Calculated properties

## Cd<sub>5</sub>S<sub>4</sub>Se in R3m
PBE+D3 results
remark: doubtful: it includes the strain energy of another functional's geometry
formation energy: -0.69 eV per atom

## MoCrNi<sub>2</sub> in P4/mmm, (001) plane strained biaxially by +1.2%
PBE results
remark: doubtful
ε<sub>zz</sub> (z normal to the (001) plane): -1.292 %

## InGaS<sub>2</sub> in R3m
PBE+D3 results
remark: without LO-TO splitting
highest phonon wavenumber at q = 0 (without LO–TO splitting): 323 cm-1

## defect chalcopyrite zinc thiogallate in I-4
PBEsol results
cell volume per atom: 20.6 A^3/atom

## La<sub>2</sub>AlLuO<sub>6</sub> in Pm
PBE results
cell volume per atom: 16.8 A^3/atom

## HfZr<sub>2</sub>N<sub>3</sub> in Immm, (100) plane strained biaxially by +2%
revTPSS results
density of electronic states g(E) within roughly 0.2 eV on either side of the Fermi level: 0.327 states/eV per atom

## SrCaAsCl in Pmmm
r2SCAN results
harmonic mean of the directional hole effective masses: 0.203 m0

## CoNbS<sub>4</sub>, 2D form, +1.5% uniaxial strain along the shortest lattice vector
LDA results
electron work function: 5.40 eV

## Pr<sub>2</sub>NiAs<sub>2</sub> in P6<sub>3</sub>/mmc
PBE results
cell volume per atom: 23.2 A^3/atom

## CoIrCuAl in I-4m2
SevenNet-l3i5 (machine-learned potential) results
lowest Γ-point phonon frequency excluding acoustic modes (imaginary reported as negative): 121.1 cm-1

## GaAl<sub>2</sub>As<sub>2</sub>Sb in P3m1, lattice parameters set to GaAl<sub>2</sub>P<sub>2</sub>Sb values
LDA results
mean nearest-neighbour (NN) spacing: 2.416 Å
average distance from the As site to its 4 nearest neighbors: 2.411 Å

## WMoRu<sub>6</sub> in P-6m2, (11-20) plane strained biaxially by -1.5%
PBE results
a: 5.453 Å
cell parameter along the c axis: 4.295 Å
crystal density: 13.13 g/cm³
mean nearest-neighbour (NN) spacing: 2.667 Å
minimum first-shell distance around Mo: 2.664 Å
longest Mo–X distance (X = first-shell neighbor): 2.782 Å

## PbSiGe2 in P3m1
r2SCAN results
remark: doubtful: it includes the strain energy of another functional's geometry
formation energy: 0.22 eV per atom

## GeTe, sheet
HSE06@PBE results
ionisation energy: 4.10 eV

## HfTi<sub>4</sub>S<sub>3</sub>Se<sub>7</sub> in P3m1, (0001) plane strained biaxially by +1.2%
PBEsol results
remark: doubtful
density of electronic states g(E) within roughly 0.4 eV on either side of the Fermi level: 0.263 states/eV per atom

## Ga2Ag2Ce in I4/mmm
SCAN results
maximum local spin moment: 0.872 μ_B